1. vacant O site with 2 N occupying 2 adjacent O sites, near the amorphous Al₂O₃/amorphous InGa₃Zn₂O₈ interface, 0.3 Å from interface 1 on the amorphous InGa₃Zn₂O₈ side: DFT-r2SCAN (remark: one site in one model; a metastable level in HSE06; involves a charge at which two N have bonded as N2 or its anion; the defect moves or rebonds away from this site; includes a wider rearrangement of the stack; an unsure charge correction; the same calculation in HSE06 missed its lab check) trap energy E_T − E_V for the +6/+5 transition, with respect to the a-InGa₃Zn₂O₈ valence band 1.10 eV
2. C on O's site near the interface of amorphous HfO2 on amorphous InGa3Zn2O8, 1.9 Å into the amorphous InGa3Zn2O8 from interface 1: DFT-HSE06 (remark: one site in one model; a metastable level; the glass itself may hold the carrier; includes a wider rearrangement of the stack; this method missed its lab check) trap energy E_T − E_V for the +3/+2 transition, with respect to the a-InGa₃Zn₂O₈ valence band 2.41 eV, trap energy E_T − E_V for the +1/0 transition, with respect to the a-InGa₃Zn₂O₈ valence band 2.44 eV